First-principles data

MgCd₂S₂Te(11-20) surface (P3m1), 6.4 Å thick film by r2SCAN => electron affinity (EA) 3.57 eV
Ca₃RhCu(001) surface (Pmmn), 12.9 Å thick film by r2SCAN => specific surface energy 0.64 J/m²
bismuth phosphide (P2/m), point defect V_Bi⁰, 32-atom supercell, Bi-rich conditions by rMS-RPBEl (remark: doubtful: it includes the strain energy of another functional's geometry) => formation enthalpy 1.34 eV
Ta3W2Mo2 (P-1), (010) surface, 11.9 Å film by HSE06 => workfunction 4.14 eV
vanadium(II) bromide (P-3m1), point defect Heᵢ⁰, 27-atom supercell, V-rich conditions by HSE06+D3(BJ) (remark: not the ground state; doubtful: it includes the strain energy of another functional's geometry) => formation enthalpy 0.36 eV
Fe₅Ni₇ (C2/m) by WC => net magnetic moment μ 1.46 Bohr magnetons per atom
Cs2AgCuBr6 (I4/mmm), (100) surface, 14.8 Å film by r2SCAN => specific surface energy 0.17 J/m²
lanthanum(III) selenide(110) surface (P2₁/m), 11.3 Å thick film by r2SCAN => specific surface energy 0.62 J/m²
Y₄AuGaO (P2₁/m), point defect Ga_Y⁰ (next to 1 O), periodic cell with 28 atoms by r²SCAN+SOC => near-Fermi-level density of states (DOS, window half-width ≈ 0.4 eV) 0.442 states/eV per atom
Ba4Au3 (R-3m) by r2SCAN => a 5.621 Å, lattice parameter c 27.88 Å, crystallographic density Dx 7.446 g/cm^3, average distance from each atom to its closest neighbor 3.399 Å, shortest interatomic distance d_min 3.385 Å
CdHg₃STe₃ (Pmm2) by r2SCAN => a 4.526 Å, lattice parameter b 9.083 Å, lattice parameter c 6.392 Å, crystallographic density Dx 7.136 g/cm^3, average distance from each atom to its closest neighbor 2.714 Å, average distance d_avg from Hg to the 4 nearest atoms 2.796 Å
MgPb₃S₄ (C2/m) by PBEsol => a 13.44 Å, lattice parameter b 4.041 Å, lattice parameter c 7.107 Å, crystallographic density Dx 6.785 g/cm^3, average distance from each atom to its closest neighbor 2.737 Å, average distance d_avg from Mg to the 6 nearest atoms 2.683 Å
Y₂CrPt₃Si₄ (P-4m2), point defect V_Pt⁰ (5-fold site), 30-atom cell, chemical potentials of the pure elements by r2SCAN => formation enthalpy 3.05 eV
rutile germanium dioxide, point defect Mg_Ge, 1 of 8 replaced by r2SCAN (remark: doubtful: the moment doesn't fit the electron count, so bands are partly filled on this k-mesh) => net magnetic moment of the simulation cell (spin only) 1.656 Bohr magnetons, largest local spin magnetic moment μ_spin 0.206 Bohr magnetons
stannite-type Cu₂HgGeTe₄ by LDA (remark: doubtful: it includes the strain energy of another functional's geometry) => formation enthalpy -0.07 eV/atom
A15 trimolybdenum silicide (Pm-3n) by TM => near-Fermi-level density of states (DOS, window half-width ≈ 0.4 eV) 0.490 states/eV per atom
ScZr₄Ru₅(110) surface (P4/mmm), 4.6 Å thick film by vdW-DF-cx (remark: doubtful) => near-Fermi-level density of states (DOS, window half-width ≈ 0.2 eV) 0.799 states/eV per atom
HfGeO4 (I41/a), Ir substituting for Ge, 25% Ir by DSH => calculated largest gap near EF 3.301 eV, calculated energy gap between occupied and unoccupied states 3.301 eV, net magnetic moment of the simulation cell (spin only) 1 Bohr magnetons, largest local spin magnetic moment μ_spin 0.749 Bohr magnetons
In₂Si₂P₃Br₃, two-dimensional (2D) nanosheet by PBEsol+D3(BJ) (remark: doubtful) => electron affinity (EA) 4.08 eV
Rh₅Sn₃ (Cmmm), point defect Ru_Rh (next to 6 Rh and 6 Sn), 1 of 20 replaced by r2SCAN => near-Fermi-level density of states (DOS, window half-width ≈ 0.4 eV) 0.539 states/eV per atom
β-gallium(III) selenide, point defect I_Se (site 2 of 3), 1 of 30 replaced by PBEsol (remark: doubtful) => ΔE_sub 1.37 eV
Sr₃CaAl₈ (Cm), point defect V_Sr⁰ (next to 12 Al, 3 Ca and 1 Sr), 36-atom cell, chemical potentials of the pure elements by r2SCAN (remark: doubtful) => formation enthalpy 1.95 eV
AlGa₃Te₁₀ (Cm) by rev-vdW-DF2 (remark: doubtful) => harmonic mean of the directional hole effective masses 0.306 m_0
Mg₂ScPd(110) surface (F-43m), 7.1 Å thick film by PBEsol => workfunction 3.78 eV